Simulation summary

1. MgHgGe2P4 (space group I-4), +2.4% [001] uniaxial strain: HSE06 average volume per atom 22.3 Å³/atom
2. Cr3Au (space group Pm-3n): HSE03 average volume per atom 12.6 Å³/atom
3. Ag2CdSnSTe3 (space group Cm), Cm order with 50% unlike pairs: PET-OMat-S (machine-learned potential) average volume per atom 32.2 Å³/atom
4. ScPt5Sb (space group P4/mmm): PET-OMat-S (machine-learned potential) average volume per atom 17.7 Å³/atom
5. AuPbBi (space group P3m1): r²SCAN average volume per atom 29.5 Å³/atom
6. MoCo2IrSi5 (space group Cm): PBEsol average volume per atom 13.9 Å³/atom
7. Y3Ni2Ag3 (space group P-62m), +2% biaxial strain in the (0001) plane: PET-OMAD-S (machine-learned potential) average volume per atom 19.9 Å³/atom
8. TaMnGaC (space group P-6m2): PET-OMat-S (machine-learned potential) average volume per atom 12.8 Å³/atom